Calculated properties

- Ca-Ti co-doped h-BN-like AlN (16.7% Ca, 16.7% Ti of cation sites), constrained to be planar, pinned to the wurtzite polymorph's (0001) surface mesh, biaxial in-plane strain of -1%, cation disorder from a single Al$_{32}$Ca$_{8}$Ti$_{8}$N$_{48}$ SQS: r2SCAN+rVV10 effective coordination number of Al 3.4, mean bond length of Al 1.830 Å, effective coordination number of Ca 4.5, mean bond length of Ca 2.181 Å, effective coordination number of Ti 3.7, mean bond length of Ti 1.892 Å